Computed values

[optB88-vdW] ScHfZn₂, (110) thin film, around 9 angstroms thick, outermost hafnium swapped out for silver: work function φ = 4.02 eV
[PBEsol] HfPt₄S₂Se₈, antimony substitutional on selenium (SbSe) (site 6 of 8) in a sheet, 1 out of 16 (remark: doubtful): work function φ = 5.33 eV
[HSE12] (112̄0)-oriented Ta₂Nb₂CN₃ surface (space group P3̄m1, trigonal), 6.1 Å thick: work function φ = 3.67 eV
[r2SCAN] Pd2Ag7 (space group P-31m), (10-10) surface, 12.8 Å film: work function φ = 4.37 eV